r2SCAN gives a neutral Sn interstitial in Pb3SnS4 (R-3m) (32-atom cell, from the pure elements) a defect formation energy of 3.0 eV. PBEsol predicts that a neutral vacancy on the antimony sublattice in GaSb (No. 136) (32-atom cell, Ga-rich) (remark: doubtful) has a defect formation energy of 2.3 eV.